First-principles data

formula  symmetry  case  method  remark  result
surface reaction AlH3I* + Cu* → AlH2I* + CuH* on θ-CuAl2(101) with a mixed Al/Cu surface termination  -  -  harmonic transition-state theory on rev-vdW-DF2  this method missed its lab check on barriers  log10 of the forward rate constant in s⁻¹ (200 °C, per site at unit coverages) 9.7; log10 of the forward rate constant in s⁻¹ (300 °C, per site at unit coverages) 10.3; log10 of the forward rate constant in s⁻¹ (400 °C, per site at unit coverages) 10.8; log10 of the backward rate constant in s⁻¹ (300 °C, per site at unit coverages) 9.7
wz-AlN:Ca,Zr with 8.33% Ca and 8.33% Zr as percentages of all cation sites  -  film orientation (0001), biaxial strain +2%, one Al40Ca4Zr4N48 SQS, switching path: uniform, via layered hexagonal  HSE06 on r²SCAN+rVV10 geometries  not checked against measurements  switching barrier 234.4 meV per formula unit
tetragonal SrTiO3  -  Co_{Ti} defect, charge +1, spin 1, about C1 symmetry, nucleus: O with 1 Co at 1.76 Å, 1 Ti at 2.25 Å and 4 Sr at 2.68 to 2.81 Å, 1.76 Å from the atom with the most spin  HSE06  a lower, rearranged state exists; some of the distortion may be the host's own  principal ¹⁷O hyperfine value (smallest in size) 14.4 MHz; principal ¹⁷O hyperfine value (middle in size) -26.7 MHz; principal ¹⁷O hyperfine value (largest in size) -29.2 MHz; core-polarization part of the isotropic ¹⁷O hyperfine coupling 17.5 MHz
low-cristobalite SiO2(101) (single-silanol coverage: 4.9 nm⁻²)  -  band of the umbrella of CH3 bonded to Si (3 modes per cell) at the reacting site before the step O-SiMe3* + AlMe3 → O-AlMe2* + SiMe4 (earlier: SiMe3(NMe2) binds at O-H and loses NMe2 as HNMe2), A_cell = 1.6 nm²  r²SCAN+rVV10  such values missed their lab check in r2SCAN+rVV10  harmonic wavenumber of the band's lowest mode 1268 cm-1; harmonic wavenumber of the band's highest mode 1279 cm-1
gas-phase protolysis MoHCp(CO)3 + N2H4 → MoH(NH2NH)(CO)3 + CpH  -  -  ωB97X-D3(BJ)  -  Mo-C distance (reacting bond in the first reactant) 2.31 Å; Mo-C Mayer bond order (reacting bond in the first reactant) 1.96; Hirshfeld charge on the Mo in the first reactant 0.30 e; H-N distance (reacting bond in the second reactant) 1.02 Å; H-N Mayer bond order (reacting bond in the second reactant) 0.99
a Si dangling bond (backed by two Si and one O) with added OH near the interface of Al2O3 on Si(001)  -  0.6 Å into the Si from interface 1, the upper (001) face of Si against Al2O3  r2SCAN  one site in one model; shallow levels aren't counted; a lower structure may be missing  stable charge across the gap of Si 0.00 e
aqueous Si–H oxidation of SiH(OH)2-H with peracetic acid as the oxidant  -  3 more waters included explicitly, 1 mol dm⁻³ etchant, oxidation proceeds stepwise  ωB97M-V/SMD//B3LYP-D4  this method missed its lab check  gas-phase electronic part of the Gibbs energy barrier at 25 °C 51.2 kJ/mol; continuum solvation part of the Gibbs energy barrier at 25 °C -10.8 kJ/mol; zero-point part of the Gibbs energy barrier at 25 °C 5.4 kJ/mol; thermal enthalpy part of the Gibbs energy barrier at 25 °C -4.4 kJ/mol; entropic (-TΔS) part of the Gibbs energy barrier at 25 °C 58.1 kJ/mol
Si-O bond rupture in the Si(CF3)(OH)2-OSiH3 model cluster by HF2⁻(aq), representing a low-k film or a silane monolayer  -  3 extra explicit H2O, [etchant] = 1 M, associative pathway  PBE0-D3(BJ)/SMD//B3LYP-D4  this method missed its lab check; in ωB97M-V/SMD it lies below a neighboring minimum, so is no barrier from that side; the vibrations don't confirm a saddle  Gibbs energy of the second transition state relative to the separated reactants (H transfer, 25 °C) 14.9 kJ/mol
a single V adatom on Au(100)  -  -  transition-state theory on RPBE with r²SCAN+rVV10's prefactor  the same calculation in r2SCAN+rVV10 missed its lab check on barriers  rate per path of hopping in the easiest direction (25 °C) 0.013 s⁻¹; rate per path of hopping in the easiest direction (100 °C) 12 s⁻¹; rate per path of hopping in the easiest direction (250 °C) 26000 s⁻¹; rate per path of hopping in the easiest direction (400 °C) 1.8e+06 s⁻¹
initially bare TiN(100), then modified (N replaced by O: 5.6 per nm²)  -  recoil ejection of TiO2 from the surface, kick along the outward normal to the group TiO2 as a whole with ligands that it shared with its neighbours, which has 3 Ti-N and 8 O-Ti bonds to the surface and whose Ti lies 0.27 Å below the highest atom, 0.71 nm² cell at 0 K  PBEsol on r²SCAN geometries  not checked against measurements  frozen-atom removal energy (to take neutral TiO2 far away with every atom frozen) 17.11 eV
gas-phase dissociative ionization e⁻ + Hf(MeCp)(NMe2)3 → Hf(MeCp)(NMe2)2 + NMe2⁺ (rearranged) + 2 e⁻  -  -  r²SCAN-D4//ωB97X-D3(BJ)  not checked against measurements  thermochemical threshold energy at 0 K 9.64 eV
AlCl2I* dissociation to AlCl2* + I* on the (110) face of Al-terminated D0₂₃ (ZrAl3-type) ZrAl3  -  -  optB88-vdW//rev-vdW-DF2  the same calculation in rev-vdW-DF2 missed its lab check; the saddle is mainly another motion than the bond's breaking  activation barrier from the adsorbed reactant 0.01 eV; energy of the transition state relative to the gas-phase reactant -2.31 eV
aminated monoclinic HfO2(001), with 3.8 bridging NH2 and 3.8 bridging OH per nm²  -  band of the twist of NH2 bonded to two Hf (mixed with the wag of NH2 bonded to two Hf; one mode per cell) at the reacting site before the step N-H* + SiMe3(NMe2) → N-SiMe3* + HNMe2, 1.1 nm² cell  PBEsol  such values missed their lab check in r2SCAN+rVV10; less sure, as it couples to atoms that were held  harmonic wavenumber 664 cm-1
the reaction N2O* → N2* + O* on Mo(110) precovered with 1.7 C6H6 per nm²  -  1.75 nm² cell  harmonic transition-state theory on optB88-vdW//rev-vdW-DF2  the same calculation in rev-vdW-DF2 missed its lab check on clean surfaces' barriers; an adsorbed state may be short-lived; it may split as it lands  log10 of the forward rate constant in s⁻¹ (200 °C) 13.0; log10 of the forward rate constant in s⁻¹ (300 °C) 13.1; log10 of the forward rate constant in s⁻¹ (400 °C) 13.1
gaseous GeH3(hmds)  -  name: (bis(trimethylsilyl)amino)germane  PBE0-D3(BJ)//ωB97X-D3(BJ)  not checked against measurements; the ion is at best metastable  adiabatic electron affinity -0.44 eV; anion vertical detachment energy 1.68 eV
β-Si3N4  #176  C_{Si}-C_{Si} pair, lowest formation energy configuration for each q  HSE06  not checked against measurements  relaxation volume (charge -2, Fermi level at the valence band top) -7.8 Å³; relaxation volume (charge -2, Fermi level at the conduction band bottom) -12.2 Å³; slope of the formation energy with tensile biaxial strain in the (001) plane (charge -2, Fermi level at the valence band top) 368 meV/%; slope of the formation energy with tensile strain under uniaxial stress along [100] (charge -2, Fermi level at the valence band top, minimum over orientations) 40 meV/%; slope of the formation energy with tensile strain under uniaxial stress along [100] (charge -2, Fermi level at the valence band top, maximum over orientations) 230 meV/%